r2SCAN gives Ir-193 Moessbauer spectrometry of tetragonal IrRh14Mn (P4/mmm) an Ir isomer shift relative to Ir metal of 0.82 mm/s.
r2SCAN predicts that Ir-193 Moessbauer spectrometry of tetragonal Pd3IrLa2As4 (P-4m2) has an Ir isomer shift relative to Ir metal of -0.90 mm/s.
r2SCAN predicts that the 193Ir Mössbauer spectrum of K2IrTe3O12 (C2/m) has an Ir isomer shift relative to Ir metal of -1.00 mm/s.
r2SCAN gives Ir-193 Moessbauer spectrometry of monoclinic IrYNa2O6 (P2_1/c) an Ir isomer shift relative to Ir metal of 1.66 mm/s.
r2SCAN gives Ir-193 Moessbauer spectrometry of orthorhombic CuIrMg3 (Cmcm) an Ir isomer shift relative to Ir metal of 0.64 mm/s.
r2SCAN predicts that Ir-193 Moessbauer spectrometry of orthorhombic IrZrSc (Pnma) has an Ir isomer shift relative to Ir metal of 2.54 mm/s.
r2SCAN+rVV10 predicts that Ir-193 Moessbauer spectrometry of tetragonal IrSr2N (P4/mmm) has an Ir isomer shift relative to Ir metal of 1.72 mm/s.
r2SCAN predicts that Ir-193 Moessbauer spectrometry of hexagonal Ir3Co3Nb2 (P-6m2) has an Ir isomer shift relative to Ir metal of 1.21 mm/s.
r2SCAN gives Ir-193 Moessbauer spectrometry of hexagonal Ir3TiB4 (P6_3/m) an Ir isomer shift relative to Ir metal of 0.20 mm/s.
r2SCAN gives Ir-193 Moessbauer spectrometry of tetragonal IrRhY2 (P4/mmm) an Ir isomer shift relative to Ir metal of 1.53 mm/s.
r2SCAN predicts that Ir-193 Moessbauer spectrometry of hexagonal IrMnSi (P-62m) has an Ir isomer shift relative to Ir metal of -0.06 mm/s.
r2SCAN gives the 193Ir Mössbauer spectrum of IrB3 (P-6m2) an Ir isomer shift relative to Ir metal of -1.16 mm/s.